Compound, System, Functional, Remark, Result
"8-cation-layer α-Al2O3(11-20) slab (corundum, R-3c) in vacuum", "hkl relative to a 4.8 Å × 4.8 Å × 13.0 Å cell, unpassivated", one-shot HSE06 on r2SCAN+rVV10 orbitals and geometries, this method missed its lab check; the k-mesh can miss a band edge, depth of the bulk valence band maximum below the average of the two surface vacuum levels 9.63 eV
a free-standing (001) film of 6 cation layers cut from tetragonal (P42/nmc) HfO2, "indexed on a 3.6 × 3.6 × 5.2 Å cell, 1×2 cell, bare", HSE06 on r2SCAN+rVV10 geometries, this method missed its lab check; it may have no barrier to the lower form; only metastable; the k-mesh can miss a band edge, depth of the bulk valence band maximum below the average of the two surface vacuum levels 9.05 eV
isolated slab with 6 metal-atom layers built from bulk P21/c Hf0.5Zr0.5O2 in the (100) orientation, "alternating Hf/Zr layers, coverage of 3 H2O per 27 Å² surface cell on each side", r2SCAN+rVV10, not checked against measurements; some molecules are loosely bound and turn easily; sensitive to the arrangement of H; the k-mesh can miss a band edge, ionization energy averaged over both surfaces 6.53 eV; electron affinity averaged over both surfaces 2.11 eV; calculated energy gap (counting any surface states) 4.42 eV
a free-standing (110) film of 6 cation layers cut from tetragonal (P42/nmc) ZrO2, "indexed on a 3.6 × 3.6 × 5.2 Å cell, at -3% biaxial strain, bare", HSE06 on r2SCAN+rVV10 geometries, this method missed its lab check; it may have no barrier to the lower form; only metastable; the k-mesh can miss a band edge, depth of the bulk valence band maximum below the average of the two surface vacuum levels 9.03 eV
free-standing brookite TiO2 nanosheet with (100) faces and 6 cation layers, "Miller indices referred to a 9.2 × 5.4 × 5.1 Å cell, under +2% biaxial strain, clean surfaces", HSE06 on r2SCAN+rVV10 geometries, this method missed its lab check; the k-mesh can miss a band edge, depth of the bulk valence band maximum below the average of the two surface vacuum levels 8.80 eV
a free-standing (-201) film of 6 cation layers cut from β (C2/m) Ga2O3, "indexed on a 12.2 × 3.0 × 5.8 Å cell, 2×1 cell, with 2 × (O replaced by 2 F) on each face per 45 Å² cell", r2SCAN+rVV10, not checked against measurements; the k-mesh can miss a band edge, ionization energy averaged over both surfaces 8.53 eV; electron affinity averaged over both surfaces 5.29 eV; calculated energy gap (counting any surface states) 3.24 eV
a free-standing (10-10) film of 5 cation layers cut from wurtzite (P63mc) AlN, bare, one-shot HSE06 on r2SCAN+rVV10 orbitals and geometries, not checked against measurements; the k-mesh can miss a band edge, ionization energy averaged over both surfaces 6.63 eV; electron affinity averaged over both surfaces 2.32 eV; calculated energy gap (counting any surface states) 4.31 eV
(10-10) slab in vacuum with 6 cation layers cleaved from bulk wurtzite GaN (space group P6_3mc), pristine surface, one-shot HSE06 on r2SCAN+rVV10 orbitals and geometries, this method missed its lab check; the k-mesh can miss a band edge, depth of the bulk valence band maximum below the average of the two surface vacuum levels 6.60 eV
"6-cation-layer CeO2(100) slab (fluorite, Fm-3m) in vacuum", adsorbate density 2 H2O/29 Å² on each face, r2SCAN+rVV10, not checked against measurements; sensitive to the arrangement of H; the k-mesh can miss a band edge, ionization energy averaged over both surfaces 6.30 eV; electron affinity averaged over both surfaces 4.09 eV; calculated energy gap (counting any surface states) 2.22 eV